Within r2SCAN+rVV10 shifted to the HSE06 gap, Na3PaGe2Se6 [C2/m] is found to have a refractive index at 589 nm normal to the ab plane of 2.74, an a-axis refractive index at 589 nm of 3.36 and a refractive index for 589 nm light polarised parallel to the b-axis of 3.36.
Cs3TlCu2Br8 [P-3m1] was studied in r2SCAN+rVV10 shifted to the HSE06 gap, where its real part of the refractive index at 589 nm with the electric field perpendicular to c equals 0.39 and its refractive index n in the crystallographic c direction at λ = 589 nm equals 0.31.